Q: What does r2SCAN give for one F atom captured by the Ti monovacancy in cubic TiC (space group Fm-3m) (F next to 5 Ti and 2 C, host C displaced off the lattice sites, including the vacancy's formation, F taken from F2 gas, removed Ti referred to the pure element) (remark: not checked against measurements)?
A: The heat of solution without zero-point correction is 1.69 eV and the dissolution energy including zero-point vibrational energy is 1.72 eV.

Q: What does r²SCAN+rVV10 on rescaled r²SCAN geometries give for N trapped at a vacancy of Si in WSi2 (space group I4/mmm) (remark: not checked against measurements)?
A: The log10 of the vacancy concentration per host atom required to trap 50% of the N at 100 °C is -25.8, the log10 of the vacancy concentration per host atom required to trap 50% of the N at 400 °C is -14.4 and the log10 of the vacancy concentration per host atom required to trap 50% of the N at 800 °C is -9.1.

Q: What does harmonic transition-state theory on optB88-vdW//rev-vdW-DF2 give for the SiH₂I₂* → SiHI₂* + H* step on Co/Si-terminated CoSi(100) carrying 1.3 preadsorbed N,N'-diisopropylacetamidinate (iPr-amd) ligands per nm² (1.56 nm² cell, iPr-amd: N,N'-diisopropylacetamidinate) (remark: the same calculation in rev-vdW-DF2 missed its lab check on clean surfaces' barriers; a bond is so stretched that an adsorbate may be little more than its pieces)?
A: The log10 of the reverse rate constant in s⁻¹ at 300 °C, per site at unit coverages is 6.0.

Task: estimate the harmonic transition-state theory on RPBE//rev-vdW-DF2 result for the reaction RhCl* + H* → Rh* + HCl* on Rh(100) (remark: freeing the products takes more than this barrier; no saddle, and the path may rise further; a reactant or product has no intact minimum).
Answer: log10 of the forward rate coefficient in s⁻¹ per surface site at 200 °C, for unit coverages of the reactants -0.8, log10 of the forward rate coefficient in s⁻¹ per surface site at 300 °C, for unit coverages of the reactants 1.9 and log10 of the forward rate coefficient in s⁻¹ per surface site at 400 °C, for unit coverages of the reactants 3.8

Q: What does HSE06 ΔSCF on r²SCAN+rVV10 geometries give for an F atom (in F5W; bonded to W; one of 5 alike) of the adsorbed product of the step O-H* + WF6 → O-WF5* + HF on AlN(10-10) with coadsorbed OH and H, one on each first-layer Al and N atom, respectively (coverage 1.08 per nm²) (remark: not checked against measurements; the surface is metastable, as it has a lower form; the product may have lower forms)?
A: The F 1s XPS chemical shift referenced to the F atom bonded to W in the free WF₆ molecule is -2.49 eV.

Task: estimate the r2SCAN result for decohesion between adjacent (111) planes in cubic Nb (space group Im-3m) (cut between atomic planes 0.95 Å apart) (remark: r2SCAN probably overstates the clean faces' magnetism).
Answer: unrelaxed separation energy at an opening displacement of 0.15 Å 0.078 J m-2, unrelaxed separation energy at an opening displacement of 0.3 Å 0.286 J m-2, unrelaxed separation energy at an opening displacement of 0.45 Å 0.599 J m-2, unrelaxed separation energy at an opening displacement of 0.6 Å 0.985 J m-2, unrelaxed separation energy at an opening displacement of 0.8 Å 1.565 J m-2 and unrelaxed separation energy at an opening displacement of 0.87 Å 1.775 J m-2

Task: estimate the r²SCAN-D4/SMD//B3LYP-D4 result for the attack of aqueous HF on Si(SiH₃)₃–H (molecular model of Si) with Si–H bond rupture (6 further explicit waters, etchant at 1 mol/L, associative path) (remark: this method missed its lab check).
Answer: Gibbs free energy of association of the separated reactants into the reactant complex at 25 °C 26.7 kJ mol⁻¹, free energy of the adduct intermediate relative to the isolated reactants at 25 °C 83.7 kJ mol⁻¹, G(TS2) − G(separated reactants) for the Si–H bond-breaking and H-transfer step at 25 °C 83.7 kJ mol⁻¹ and Gibbs free energy change from the separated reactants to the product complex at 25 °C -11.3 kJ mol⁻¹

Q: What does optB88-vdW on rev-vdW-DF2 geometries give for an ordered monolayer of the sulfonic acid C6H6O3S (R-SO3H → RSO3* + ½ H2, R = phenyl) on unmodified gold (111) (remark: not checked against measurements; without the herringbone reconstruction; a small difference, which magnifies errors)?
A: The differential reaction energy per molecule from 3.43 to 3.92 molecules/nm² (negative = favorable) is -1.5 eV and the differential reaction energy per molecule from 3.92 to 4.58 molecules/nm² (negative = favorable) is -1.6 eV.

Task: estimate the r²SCAN with HSE06 band edges result for platinum at the beryllium position (Pt_Be) in wurtzite BeO (remark: a further charge may be stable; the carriers may be the host's own; a charge may not be stable).
Answer: highest stable charge q 3 e

Task: estimate the B3LYP-D4/C-PCM result for the third intermediate in the aqueous cleavage of the Si-O bond of SiF3-OSiH3 (a cluster model of SiO2) by F⁻ (2 further explicit waters, etchant at 1 mol/L, associative path; at this point: adduct).
Answer: r(Si–O_leaving) 1.994 Å

Task: estimate the LAK on r²SCAN geometries result for an O atom (bonded to 3 In and 1 Zn; 3.39 Å from the defect) at an O vacancy with one H 3.3 Å away (charge -1; as H on metal; the missing O was bonded to 3 In and 1 Zn; the metals nearest to the vacant site are In at 1.7 Å, In at 2.1 Å, In at 2.5 Å, In at 2.7 Å and Zn at 3.7 Å) in amorphous indium gallium zinc oxide with an atomic ratio of In:Ga:Zn = 3:1:2 (remark: such values missed their lab check; a learned potential made the glass; it may ionize in a larger cell; metals trap two of the electrons, and in HSE06 such forms are almost never as stable as charge +1).
Answer: ¹⁷O quadrupole coupling constant (C_Q) 2.47 MHz

Q: What does r²SCAN ΔSCF give for Bi on Ti's site in anatase TiO2 (space group I41/amd) (charge -1, atom: Ti with 6 O at 1.91 to 2.01 Å, 3.2 Å from the defect) (remark: such values missed their lab check, which had only other elements)?
A: The Ti 2p binding energy shift with respect to the pristine bulk is -0.57 eV, the initial-state term of ΔEB(Ti 2p) (defective minus perfect crystal) is -0.33 eV and the final-state contribution to the Ti 2p core-level shift relative to the perfect crystal is -0.24 eV.

Task: estimate the LAK with a full core hole on r²SCAN geometries result for an O atom (of a hydroxyl; neighbours Zn at 1.98 Å (which has 4 O), Zn at 2.07 Å (5 O), Zn at 2.40 Å (5 O); H at 0.977 Å; 0.98 Å from the defect) at interstitial H (charge +1; as a hydroxyl; nearest metals Zn at 2.4 Å, Zn at 2.5 Å, Zn at 2.6 Å, Zn at 2.8 Å and Zn at 2.8 Å) in amorphous oxide of Ga and Zn in the atomic ratio 1:5 (1 eV broadening, energy scale calibrated to ZnO's measured peak) (remark: such values missed their lab check; a learned potential made the glass).
Answer: O K-edge absorption onset at a cross section of 0.25 Mb 533.36 eV, centre of gravity of the oxygen K-edge X-ray absorption spectrum over 528–548 eV 539.48 eV, position of the 1st of 3 absorption peaks at the O K edge 535.8 eV, position of the 2nd of 3 oxygen K-edge absorption peaks 543.0 eV and oxygen K-edge NEXAFS peak position (3rd peak out of 3) 546.8 eV

Q: What does r²SCAN+rVV10 on rev-vdW-DF2 geometries give for an ordered monolayer of the sulfonic acid C4H10O3S (R-SO3H → RSO3* + H*, R = butyl, H* on a surface anion) on clean alpha-Al₂O₃ (1-102) (remark: not checked against measurements; a small difference, which magnifies errors)?
A: The differential reaction energy per molecule from 2.74 to 4.11 molecules/nm² (negative = favorable) is -4.1 eV.

Task: estimate the HISS result for F on O's site in amorphous In-Zn oxide (In:Zn = 2:1) (at an O site originally bonded to In at 2.05 Å, In at 2.11 Å, In at 2.13 Å) (remark: a learned potential made the glass; not checked against measurements; one site in one model; one of its charges may have a lower form; includes a lasting rearrangement of the glass).
Answer: charge-state transition level (1+/1-) under the CBM -0.33 eV

Q: What does r2SCAN give for hafnium at the silicon position (Hf_Si) in orthorhombic Si₂CN₄ (space group Aea2)?
A: The hafnium Bader net charge at a total defect charge of 0 is 2.46 e and the hafnium Bader net charge at a total defect charge of -2 is 2.49 e.